First-principles data

HSE06 run on rutile (titanium dioxide), Pt_Ti defect, charge -1, spin 1/2, about D2h symmetry, nucleus: O with 2 Ti at 1.87 to 1.88 Å and 1 Pt at 2.08 Å, 2.08 Å from the atom with the most spin, mean of 2 alike finished: oxygen-17 hyperfine interaction tensor eigenvalue closest to zero = -89.3 MHz, ¹⁷O principal hyperfine coupling constant (middle by magnitude) = -90.0 MHz, principal component of A(¹⁷O) with the largest absolute value = -96.3 MHz, core contribution to the ¹⁷O Fermi contact term = -0.39 MHz
HSE06 run on monoclinic zirconia (#14), (Ga_Zr + Ga_Zr) complex, charge -1, spin 1/2, about C1 symmetry, nucleus: O with 4 Zr at 2.15 to 2.29 Å, 2.85 Å from the atom with the most spin (remark: this charge is never the stable one) finished: oxygen-17 hyperfine interaction tensor eigenvalue closest to zero = -0.48 MHz, ¹⁷O principal hyperfine coupling constant (middle by magnitude) = -0.53 MHz, principal component of A(¹⁷O) with the largest absolute value = -9.10 MHz, core contribution to the ¹⁷O Fermi contact term = 2.09 MHz
HSE06 run on zircon-type hafnium silicate, (V_O + La_Hf) complex, charge -2, spin 1/2, about Cs symmetry, nucleus: O with 1 Si at 1.62 Å, 1 Hf at 2.08 Å and 1 La at 2.48 Å, 5.16 Å from the atom with the most spin, mean of 2 alike finished: oxygen-17 hyperfine interaction tensor eigenvalue closest to zero = -6.87 MHz, ¹⁷O principal hyperfine coupling constant (middle by magnitude) = -7.01 MHz, principal component of A(¹⁷O) with the largest absolute value = -13.3 MHz, core contribution to the ¹⁷O Fermi contact term = 1.44 MHz
HSE06 run on cubic yttrium oxide (#206), (H_i + Zr_Y) complex, charge -1, spin 1/2, on the Y site with 6 O at a mean 2.28 Å, about C1 symmetry, nucleus: O with 1 Zr at 2.17 Å and 3 Y at 2.25 to 2.32 Å, 2.17 Å from the atom with the most spin finished: oxygen-17 hyperfine interaction tensor eigenvalue closest to zero = -3.47 MHz, ¹⁷O principal hyperfine coupling constant (middle by magnitude) = -3.57 MHz, principal component of A(¹⁷O) with the largest absolute value = -13.4 MHz, core contribution to the ¹⁷O Fermi contact term = 1.66 MHz
HSE06 run on sapphire (alumina), (N_O + Ge_Al) complex, charge -1, spin 1/2, about C1 symmetry, nucleus: O with 3 Al at 1.79 to 1.91 Å, 2.39 Å from the atom with the most spin (remark: this charge is never the stable one) finished: oxygen-17 hyperfine interaction tensor eigenvalue closest to zero = -68.8 MHz, ¹⁷O principal hyperfine coupling constant (middle by magnitude) = -68.8 MHz, principal component of A(¹⁷O) with the largest absolute value = -111 MHz, core contribution to the ¹⁷O Fermi contact term = 10.4 MHz
HSE06 run on o-hafnium oxide (#29), (Mg_Hf + C_O) complex, charge +1, spin 1/2, on the O site with 3 Hf at a mean 2.10 Å, about C1 symmetry, nucleus: O with 1 Mg at 2.03 Å and 3 Hf at 2.14 to 2.22 Å, 3.21 Å from the atom with the most spin (remark: the electron may be partly the host's own) finished: oxygen-17 hyperfine interaction tensor eigenvalue closest to zero = -6.64 MHz, ¹⁷O principal hyperfine coupling constant (middle by magnitude) = -6.68 MHz, principal component of A(¹⁷O) with the largest absolute value = -12.9 MHz, core contribution to the ¹⁷O Fermi contact term = 1.42 MHz
HSE06 run on monoclinic gallium oxide, (O_i + In_Ga) complex, charge -1, spin 1/2, on the Ga site with 6 O at a mean 2.00 Å, about C1 symmetry, nucleus: O with 2 Ga at 1.85 to 1.86 Å and 1 In at 2.11 Å, 2.16 Å from the atom with the most spin (remark: this charge is never the stable one) finished: oxygen-17 hyperfine interaction tensor eigenvalue closest to zero = -6.68 MHz, ¹⁷O principal hyperfine coupling constant (middle by magnitude) = -6.76 MHz, principal component of A(¹⁷O) with the largest absolute value = -111 MHz, core contribution to the ¹⁷O Fermi contact term = 29.4 MHz
HSE06 run on HfZrO4 (Pc), W on Hf's site next to Y on Hf's site, polar orthorhombic phase, Hf and Zr in alternate (001) planes, charge 0, spin 1/2, about C1 symmetry, nucleus: O with 1 W at 2.00 Å, 2 Zr at 2.15 to 2.27 Å and 1 Hf at 2.36 Å, 2.0 Å from the atom with the most spin finished: oxygen-17 hyperfine interaction tensor eigenvalue closest to zero = 4.77 MHz, ¹⁷O principal hyperfine coupling constant (middle by magnitude) = -6.67 MHz, principal component of A(¹⁷O) with the largest absolute value = 7.44 MHz, core contribution to the ¹⁷O Fermi contact term = 0.78 MHz